monoclinic Sn4AgAu2Cu [P2/m]
functional: LDA
calculated band gap: 0.00 eV

cubic Al7Pt3 [Im-3m], biaxially strained by -2% in the (110) plane
functional: PET-MAD-S 1.6 (machine-learned potential)
V/N: 16.6 Å3/atom

HfTaCN [R3m]
functional: LAK
remark: doubtful: it includes the strain energy of another functional's geometry
formation energy per atom: -1.16 eV atom⁻¹

trigonal Cd2PI [P3m1], biaxially strained by -0.8% in the (0001) plane
functional: rSCAN
calculated band gap: 0.26 eV